DFT results

- Na$_{4}$GeO$_{4}$ [P-1], germanium-site antimony (SbGe): r²SCAN with HSE06 band edges ZPL position for hole capture by a center of charge 0 3.18 eV, d$_{FC}$ (hole capture, initial charge state 0) 2.13 eV, average phonon energy ⟨ħω⟩ for hole trapping at a defect of charge 0 34 meV, lower-bound Huang-Rhys factor for capture of a hole by the defect with charge 0 63.6, ΔE$_{b}$ (classical, nonradiative hole capture, q = 0) 0.13 eV, photoluminescence peak energy for radiative recombination of a valence-band hole with the defect in charge state 0 1.05 eV
- Co$_{2}$CaAs$_{2}$ [I4/mmm], (103)-oriented surface, top layer Co, then As: r2SCAN site-projected magnetic moment of the outermost Co atoms 1.49 μ_B
- Sr2TeAt2 [P-3m1]: r²SCAN+rVV10 E$_{hull}$ 2 meV atom⁻¹, crystallographic density D$_{x}$ 5.51 g cm⁻³, energy of formation including the spin-orbit interaction -1.723 eV per atom
- Ag$_{2}$F$_{5}$ [P-1], (10-2)-oriented surface, top layer F, then F and F: r2SCAN vertical relaxation of surface fluorine (negative towards the centre of the slab) -0.02 Å
- ordered Mg$_{0.25}$Cd$_{0.75}$Se [P-43m]: r²SCAN+rVV10 computed smallest direct band-gap energy E$_{g}$,dir 1.55 eV
- RhSF [P3m1], N on S's site: r²SCAN+rVV10 with HSE06 band edges ZPL position for hole capture by a center of charge -1 1.59 eV, d$_{FC}$ (hole capture, initial charge state -1) 0.46 eV, average phonon energy ⟨ħω⟩ for hole trapping at a defect of charge -1 53 meV, lower-bound Huang-Rhys factor for capture of a hole by the defect with charge -1 8.7, ΔE$_{b}$ (classical, nonradiative hole capture, q = -1) 0.70 eV, photoluminescence peak energy for radiative recombination of a valence-band hole with the defect in charge state -1 1.13 eV
- Sr$_{6}$SeS$_{5}$ [C2/m], strontium-site iron (FeSr), site 8j at 0.25 0.33 0.75: r²SCAN+rVV10 with HSE06 band edges (+1/0) CTL above the VBM 1.22 eV, donor ionization energy (+1/0) 2.14 eV, acceptor ionization energy (0/-1) 2.77 eV, (0/-1) CTL below the CBM 0.58 eV
- hexagonal La$_{2}$O$_{3}$, missing oxygen atom (VO), site 2d at 1/3 2/3 0.65, in the growth that favours it most: r²SCAN with HSE06 band edges (remark: further charges may be stable) defect formation energy at mid-gap -2.14 eV